DFT results

compound; symmetry; case; theory; remark; result; expt.
Ni4N (tetranickel nitride); No. 221; -; SevenNet-l3i5 (machine-learned potential); -; formation energy 0.09 eV per atom; -
MgAl2Se4; No. 121; -; GAM; -; volume 26.7 Å³ per atom; -
SrCaO4; C2; -; vdW-DF2; -; electron effective mass 1.37 electron masses; -
MgGa2Se2Te2; C2; +2% biaxial strain in the (100) plane; r2SCAN meta-GGA; -; "longest distance from Mg to its first shell of neighbours 2.816 Å; strain normal to the (100) plane -1.978 %"; -
Ag2HgSiS2Se2; No. 42; -; r2SCAN meta-GGA; -; formation energy -0.37 eV per atom; -
Ti2V3Cr; No. 166; -; HSE06 hybrid DFT; -; density of states within about 0.2 eV of the Fermi level 0.945 states/eV per atom; -
CsK3Te2; No. 115; -; PET-MAD-S 1.6 (machine-learned potential); -; formation energy -1.24 eV per atom; -
La4N2S3; C2/c; +3% uniaxial strain along [010], other dimensions held; DFT (PBEsol); -; static dielectric constant 22.5; -
CsPS3; No. 71; -; SCAN+rVV10; -; theoretical smallest direct gap 2.297 eV; -
Ta2Ti2CN3; No. 156; -; HSE06 hybrid DFT; -; magnetic moment 0.16 μB per atom; -
Ba2CuO2F2; No. 139; shear strain of +1.8% between the [110] and [001] directions; HSE06 hybrid DFT; without LO-TO splitting; highest zone-center phonon 519 cm⁻¹; -
La2O2S (lanthanum oxysulphide); No. 58; -; DFT (PBEsol); -; highest zone-centre vibration of the computed cell 557.5 cm⁻¹; -
NaCu3O2; No. 3; -; HISS; -; volume 14.5 Å³ per atom; -
CaC2-type barium dioxide; -; uniaxially strained by -3% along [100], zero transverse strain; r2SCAN meta-GGA; -; "energy relative to the unstrained cell 7.477 meV/atom; uniaxial stress, positive in tension -4.470 GPa"; -
Mg4Si3GeN8; No. 1; -; r2SCAN meta-GGA; -; "lattice constant a 5.029 Å; lattice constant b 5.327 Å; lattice constant c 6.493 Å; density 3.495 g/cm³; mean distance to the nearest neighbour 1.830 Å; shortest distance from Si to its first shell of neighbours 1.736 Å"; -
Ba2MgB2O6; No. 12; -; HSE06 hybrid DFT; -; theoretical band gap 6.75 eV; -
CaTlSeI; No. 160; -; r2SCAN+rVV10; -; "density 5.595 g/cm³; mean distance to the nearest neighbour 3.034 Å; lattice constant a 4.319 Å; lattice constant c 24.82 Å; mean distance from the I site to its 3 nearest neighbours 3.190 Å"; -
SrAgZn2Ga; Imm2; -; SOGGA11; -; volume 23.2 Å³ per atom; -
Cr2PdNi3P3; No. 38; -; r2SCAN meta-GGA; -; "density of states within about 0.4 eV of the Fermi level 0.471 states/eV per atom; spin polarisation near the Fermi level -13.89 %; highest zone-centre vibration of the computed cell 375.2 cm⁻¹; largest spin moment on one atom 2.841 μB; energy of mixing from PdNiP and CrNiP in the P-62m structure -3.649 meV/atom"; -
CuAuZnGeS4; No. 82; -; r2SCAN meta-GGA; -; volume 19.8 Å³ per atom; -
RbIBr2 (rubidium dibromoiodate); No. 166; -; r2SCAN meta-GGA; without LO-TO splitting; highest zone-center phonon 163 cm⁻¹; -
MgCd5S6; Cm; -3.6% biaxial strain in the (010) plane; WC; -; volume 23.8 Å³ per atom; -
AlRhF6; No. 148; -; HLE17; -; theoretical band gap 2.40 eV; -
Li3PTeSe3; No. 8; under biaxial strain of +1.5% in the (100) plane; PET-MAD-S 1.6+D3(BJ) (machine-learned potential); -; volume 24.1 Å³ per atom; -
AlSb (aluminium antimonide); No. 136; same cell size and shape as GaSb; evGW0@r2SCAN; -; theoretical smallest direct gap 1.801 eV; AlSb (F-43m): smallest direct gap = 2.22 eV (single crystal, 300 K, p-type, electroreflectance)
ScGe2InSeS4; Cm; -; r2SCAN meta-GGA; -; formation energy -0.82 eV per atom; -
Co3Cu; No. 123; -; HSE06 hybrid DFT; "doubtful: the run may have ended in a false, metastable or unconverged electronic or spin state; without LO-TO splitting"; highest zone-center phonon 284 cm⁻¹; -
PbTi2O5; No. 5; same cell size and shape as BaTi2O5; MACE-MPA-0 (machine-learned potential); without LO-TO splitting; highest zone-center phonon 788 cm⁻¹; -
CuCd; No. 62; -; r2SCAN meta-GGA; -; lowest optical phonon at the zone centre (negative if imaginary) 46.59 cm⁻¹; -
Ag3TiAl4; P4/mmm; -; HSE06 hybrid DFT; -; lowest optical phonon at the zone centre (negative if imaginary) 38.46 cm⁻¹; -
In2PAs; No. 156; under biaxial strain of +2.4% in the (0001) plane; HSEsol; -; theoretical band gap 0.59 eV; -
zinc-blende indium monoantimonide; No. 216; -; r2SCAN meta-GGA; -; highest zone-centre vibration of the computed cell 172.4 cm⁻¹; -